Holes in BaAl₂Si₃O₄N₄ (space group Cmc2₁) was studied in HSE06+SOC, where its Seebeck coefficient at 900 K and a carrier concentration of 1e+18 cm⁻³ equals 778 μV K⁻¹, its Seebeck coefficient at 900 K and a carrier concentration of 1e+19 cm⁻³ equals 580 μV K⁻¹, its Seebeck coefficient at 900 K and a carrier concentration of 1e+20 cm⁻³ equals 381 μV K⁻¹ and its Seebeck coefficient at 900 K and a carrier concentration of 1e+21 cm⁻³ equals 185 μV K⁻¹. Within r²SCAN+SOC, Bi₂GeSe₄ (space group R3m) (remark: The undoped crystal's own electrons and holes change the coefficient by 10 μV/K or more up to 10¹⁹ per cm³ at 300 K, up to 10²⁰ at 600 K and up to 10²⁰ at 900 K, and the second set's often at heavier doping and lower temperature too. Those values, of which some even have their sign reversed, hang on the overlap, and on giving electrons and holes the same relaxation time. r2SCAN can close a real gap. HSE06 gives these bands a gap of 0.03 eV) is found to have an undoped Seebeck coefficient at 300 K in the density-of-states scattering model of 10 μV K⁻¹, an undoped Seebeck coefficient at 600 K in the density-of-states scattering model of -35 μV K⁻¹ and an undoped Seebeck coefficient at 900 K in the density-of-states scattering model of -49 μV K⁻¹. Fe₁₅Ni (space group Pm3̄m) was studied in r2SCAN meta-GGA, where its averaged Fe self-IFC equals 176 N/m and its averaged Ni self-IFC equals 161 N/m. Within r²SCAN+rVV10, CaAs (space group P6̄2m) (at 300 K) is found to have a lattice contribution to the thermal conductivity of 5.6 W m⁻¹ K⁻¹, a phonon thermal conductivity of the isotopically pure crystal of 5.6 W m⁻¹ K⁻¹, a polycrystalline lattice thermal conductivity (100 nm grain size) of 3.5 W m⁻¹ K⁻¹, a lattice contribution to the thermal diffusivity of 3.7 mm²/s, a ρc_v of 1.51 MJ/(m³ K) and a heat-capacity-weighted relative anharmonic linewidth (% of phonon frequency) of 1.3.